Simulation summary

At the rev-vdW-DF2 level, the band of the torsion of OH bonded to Hf (one mode per cell) at the reacting site after the step O-Hf(OMe)3* + H2O → O-Hf(OH)(OMe)2* + MeOH (earlier: Hf(OMe)4 monomer binds at O-H and loses OMe as MeOH) on α-cristobalite SiO2(101) with a single-silanol density of 4.9 nm⁻² (1.6 nm² surface cell) (remark: not checked against measurements; the product may have lower forms; less sure, as it couples to atoms that were held) shows an IR intensity per cell from the dynamic dipole normal to the surface of 25 km/mol.